Cl trapped at a vacancy of Ir in IrSi (Pnma) (Cl next to 4 Si and 1 Ir) was studied in r2SCAN, where its Bader charge of Cl equals -0.81 e and its Bader volume of Cl equals 17.0 Å³.
S migration by the interstitial mechanism in Ti (P63/mmc) (at the highest saddle for diffusion within the (001) plane, S next to 6 Ti, host Ti displaced off the lattice sites) was studied in r2SCAN (remark: rough, from a coarse k-mesh), where its relaxation volume equals 17.5 Å³.
A Ga atom (bonded to 5 O; 3.36 Å from the defect) at interstitial H (charge -1; as H on metal; nearest metals Ga at 1.5 Å, Ga at 2.5 Å, Ga at 2.8 Å, Ga at 3.2 Å and Ga at 3.4 Å) in amorphous Ga2O3 was studied in LAK on r²SCAN geometries (remark: such values missed their lab check; a learned potential made the glass; usually not the lowest form at this charge), where its quadrupole coupling C_Q of ⁷¹Ga equals -28.6 MHz.
Within PBEsol on HSE06 geometries, the Be–P complex (Be_i–P_N) in GaN (charge +1, spin 1/2, about Cs symmetry, nucleus: Ga with 4 N at 1.93 to 2.02 Å, 3.74 Å from the atom with the most spin, mean of 2 alike) (remark: this charge is never the stable one) is found to have a quadrupole coupling eQVzz/h of ⁶⁹Ga of 24.3 MHz and a net spin on the atom (in its Voronoi cell) of 0.011 electrons.
Within transition-state theory on RPBE//r²SCAN+rVV10, the reaction O-Si(SiCl3)Cl(OH)* + H2O → O-Si(SiCl3)(OH)2* + HCl (co-reactant's ligand exchange; following O-H* + Si2Cl6 → O-Si(SiCl3)Cl2* + HCl and then O-Si(SiCl3)Cl2* + H2O → O-Si(SiCl3)Cl(OH)* + HCl; the grafted Si is bonded to one O of the surface; SiCl3 = trichlorosilyl) on (101) face of α-cristobalite (SiO2) bearing 4.9 single silanols (≡Si–OH) per square nanometre (A_cell = 1.63 nm²) (remark: r2SCAN+rVV10 missed its lab check on barriers; a higher saddle may lie on the way; a lower path may exist) is found to have a log10 of the rate constant of crossing the barrier in s⁻¹ (from the adsorbed state, 300 °C) of 1.1 and a log10 of the rate constant of crossing the barrier in s⁻¹ (from the adsorbed state, 400 °C) of 2.6.
A Zn atom (bonded to 4 O; 3.44 Å from the defect) at an O vacancy holding two H (charge +2; as one H on metal and a hydroxyl; the missing O was bonded to 2 Ga and 1 Zn; nearest metals Ga at 1.5 Å, Zn at 2.4 Å, Ga at 2.5 Å, Zn at 3.1 Å and Zn at 3.3 Å) in amorphous Ga-Zn oxide (Ga:Zn = 1:1) was studied in r2SCAN (remark: such values missed their lab check; a learned potential made the glass; the sign means little, as η is near 1), where its quadrupole coupling C_Q of ⁶⁷Zn equals 25.4 MHz and its field-gradient asymmetry η equals 0.90.
The vacancy–Hf complex (VO–HfY) in bixbyite O3Y2 (most favourable atomic arrangement for each defect charge) was studied in DD-r²SCAN (remark: the supercell may bias an open shell's anisotropy; not checked against measurements), where its lowest principal value of the elastic dipole (positive if it expands the crystal) (charge 0) equals -7.1 eV, its middle principal value of the elastic dipole (positive if it expands the crystal) (charge 0) equals -4.7 eV and its highest principal value of the elastic dipole (positive if it expands the crystal) (charge 0) equals -2.1 eV.
An ordered monolayer of the alkyne C8H6 (R-C≡CH → RCC* + ½ H2, R = phenyl) on pristine Ta(110) (packing density 4.35 molecules/nm², 2 per supercell) was studied in BEEF-vdW on rev-vdW-DF2 geometries (remark: not checked against measurements), where its reaction energy per molecule (from the uncoated surface and the gas, negative if favourable) equals -3.76 eV and its work function of the uncoated surface equals 5.00 eV.
Within HSE06 on r²SCAN geometries, an In atom (bonded to 5 O; 3.66 Å from the defect) at an O vacancy (charge +2; the missing O was bonded to 3 In; nearest metals In at 2.0 Å, In at 2.5 Å, In at 3.4 Å, In at 3.5 Å and In at 3.7 Å) in amorphous In-Zn oxide (In:Zn = 2:1) (remark: such values missed their lab check, which had only other elements; a learned potential made the glass) is found to have a quadrupole coupling C_Q of ¹¹⁵In of -234 MHz.
Al on Hf's site next to Nb on Hf's site in monoclinic HfO2 (P21/c) (in its lowest form at each charge) was studied in DD-r²SCAN (remark: the pair may not be bound; not checked against measurements), where its relaxation volume (charge -2, Fermi level at the valence band top) equals 0.7 Å³ and its relaxation volume (charge -2, Fermi level at the conduction band bottom) equals -1.8 Å³.
Within PBEsol (partly with r²SCAN force constants) + T-matrix, In replacing Ge (InGe) in rutile GeO2 (charge state -1) (remark: not checked against measurements; the defect's scattering is probably a little low; a charged defect's resonance can depend on the cell's size) is found to have a lowest resonant phonon-scattering frequency (sharp or broad, from the scattering phase shifts) of 3.1 THz.
Within r2SCAN, a Ga atom (bonded to 4 O; 3.71 Å from the defect) at an O vacancy (charge +2; the missing O was bonded to 3 Ga; nearest metals Ga at 2.0 Å, Ga at 2.5 Å, Ga at 3.1 Å, Ga at 3.5 Å and Ga at 3.5 Å) in amorphous gallium-zinc oxide (2:1 Ga:Zn) (remark: such values missed their lab check; a learned potential made the glass; the sign means little, as η is near 1) is found to have a quadrupole coupling C_Q of ⁷¹Ga of 10.6 MHz and a field-gradient asymmetry η of 0.95.
Within LAK with a full core hole on r²SCAN geometries, an O atom (neighbours Zn at 1.93 Å (which has 4 O), In at 2.07 Å (6 O), In at 2.08 Å (6 O), In at 2.29 Å (6 O)) in amorphous In-Zn oxide (In:Zn = 1:1) (defect-free, quenched sample 7, 1 eV broadening, energy scale calibrated to ZnO's measured peak) (remark: such values missed their lab check; a learned potential made the glass) is found to have an onset of the O K-edge absorption (where the cross-section reaches 0.25 Mb) of 532.02 eV, a centroid of the O K-edge absorption (over 528 to 548 eV) of 538.71 eV, a peak energy of the O K-edge absorption (1st of 4 peaks) of 533.3 eV, a peak energy of the O K-edge absorption (2nd of 4 peaks) of 537.2 eV, a peak energy of the O K-edge absorption (3rd of 4 peaks) of 539.9 eV and a peak energy of the O K-edge absorption (4th of 4 peaks) of 542.3 eV.
Within rev-vdW-DF2//r²SCAN+rVV10, the etch step (*NH)(*O)SiF2 + HF(g) + NH3(g) → (*NH)SiF3 + *OH + NH3(g) (HF breaking the Si-O back bond, with NH3 as the proton's relay; once the site has reacted with 1 HF) on amorphous Si2N2O with surface concentrations [NH2] = 1.7 nm⁻², [OH] = 3.4 nm⁻² and [NH] = 3.4 nm⁻² (Si site (starting bonds F 1.58, F 1.60, O 1.62, N 1.68 Å) whose 1.62 Å bond is broken, cell area 1.18 nm²) (remark: not checked against measurements; a proton is already shared or passed in the adsorbed state; one patch of a glass that a learned potential made; one site of one small amorphous model; the surface is metastable, as it has a lower form) is found to have a co-adsorption energy of both molecules before reaction (negative if bound) of -1.58 eV.
The Zn–N complex (ZnIn–NO) in c-In2O3 (charge +3, spin 1/2, on the In site with 6 O at a mean 2.19 Å, about C1 symmetry, nucleus: In with 6 O at 2.10 to 2.24 Å, 3.03 Å from the atom with the most spin) was studied in HSE06 (remark: the isotropic part lacks core polarization), where its principal ¹¹⁵In hyperfine value (smallest in size) equals 97.0 MHz, its principal ¹¹⁵In hyperfine value (middle in size) equals 97.5 MHz and its principal ¹¹⁵In hyperfine value (largest in size) equals 117 MHz.
An O atom (bonded to N) of intact adsorbed Co(CO)3(NO) on O(2×2)/Ru(0001) surface with hcp-site O at 1/4 ML coverage (at a coverage of 0.99/nm²) was studied in r²SCAN+rVV10, where its bond length O-N equals 1.15 Å and its height above the adsorbate-free surface's top heavy atom equals 3.9 Å.
Within HSE06-D3(BJ)//r²SCAN+rVV10, the etch step H2O2(g) → H2O (near the surface, with no covalent bond to it) + O (on the site's neighbour Si and a further Si), with the surface's Si-Si parted (the first reaction of H2O2 near the Si-Si back bond of (*Si)2(*SiH)SiH; biaxially strained by -2%) on silicon (100) surface in the 2×1 reconstruction with one hydrogen atom at each end of every dimer (A_cell = 1.14 nm²) (remark: r2SCAN+rVV10 missed its lab check on barriers; another bond may react more easily) is found to have an activation barrier (from the adsorbed state) of 1.21 eV, a transition-state energy (relative to the separated reactants) of 0.97 eV and an overall barrier (largest rise from any state to a later one) of 1.21 eV.
The H–Hf complex (H_i–Hf_La) in hexagonal La2O3 (P-3m1, trigonal) (charge -1, spin 1/2, about Cs symmetry, nucleus: H with 1 Hf at 2.10 Å and 4 La at 2.53 to 2.90 Å, part of the defect, 5.99 Å from the atom with the most spin) was studied in DD-PBE0 on HSE06 geometries (remark: a lower, rearranged state exists; the cell is far too small for this state), where its isotropic ¹H hyperfine coupling a equals 4.11 MHz, its axial ¹H hyperfine coupling b (A∥ = a + 2b) equals 0.36 MHz and its net spin on the atom (in its Voronoi cell) equals 0.002 electrons.
Within HSE06-D3(BJ)//r²SCAN+rVV10, the reaction GaCl(g) → GaCl* (adsorption of a growth species) on adsorbate-free InAs(110) (in-plane supercell area 1.57 nm²) (remark: not checked against measurements) is found to have an adsorption energy (negative if bound) of -1.47 eV.
a polar o-phase (Pca21) ZrO2 (010) film with 6 layers of metal ions and vacuum on both sides (c as the polar axis, adsorbate-free 2×1 supercell of area 54 Å² containing 2 La_Zr and 1 V_O, dopants in the first cation layer from the surface) was studied in one-shot HSE06 on r²SCAN+rVV10 orbitals and geometries (remark: the same calculation in r2SCAN+rVV10 missed its lab check; includes a lasting rearrangement of the host; the doped film is only metastable with the dopants in the middle), where its segregation energy from the film's middle (negative if favorable) equals -0.487 eV per La.
the reaction Ti(CH3)2(NH3)Cp2* → Ti(CH3)2Cp2* + NH3* on N/Ti-terminated TiN(100) was studied in optB88-vdW//rev-vdW-DF2 (remark: this method puts whole depositions too far uphill), where its reaction energy (each species adsorbed separately) equals -0.76 eV.
Within HSE06, the Na–Na complex (NaZn–NaZn) in OZn (most favourable atomic arrangement for each defect charge) (remark: not checked against measurements) is found to have a change in formation energy at a hydrostatic volume change of -1.5% (charge -1, Fermi level at the valence band top) of 160 meV, a change in formation energy at a hydrostatic volume change of +1.5% (charge -1, Fermi level at the valence band top) of -166 meV, a change in formation energy at -2% biaxial strain in the (001) plane (charge -1, Fermi level at the valence band top) of 241 meV, a change in formation energy at +2% biaxial strain in the (001) plane (charge -1, Fermi level at the valence band top) of -326 meV, a change in formation energy at -1% strain under uniaxial stress along [100] in the most favourable orientation (charge -1, Fermi level at the valence band top) of 20 meV and a change in formation energy at +1% strain under uniaxial stress along [100] in the most favourable orientation (charge -1, Fermi level at the valence band top) of -61 meV.
A freestanding (112) thin film (t = 1.41 nm) of Al3Hf (I4/mmm, tetragonal) (D0_22, 6 atomic layers thick, T = 300 K, transport along [1-10]) was studied in RPBE on rescaled r²SCAN geometries (remark: not checked against measurements), where its ballistic conductance per width (Fermi level shifted by -0.2 eV) equals 5.75 G₀/nm, its ballistic conductance per width (Fermi level shifted by -0.1 eV) equals 5.47 G₀/nm, its ballistic conductance per width (Fermi level shifted by +0.1 eV) equals 6.56 G₀/nm and its ballistic conductance per width (Fermi level shifted by +0.2 eV) equals 5.65 G₀/nm.
a polar o-phase (Pca21) Hf0.5Zr0.5O2 (111) layer between two grounded Pt (111) contacts (6 cation planes thick, ordered alloy, fcc Pt strained to fit the film, abrupt single-domain model, polarization counted from cubic fluorite, with W in place of all the outermost cations and 1 O added for each outermost cation at its top interface, polarized away from the top interface) was studied in LDA on r²SCAN+rVV10 geometries (remark: not checked against measurements; an electrode reconstructed; sensitive to spin; the film became distorted at an interface; an electrode reconstructed in the reference capacitor), where its shift of the top interface's electron barrier from the stoichiometric interface's equals -0.12 eV.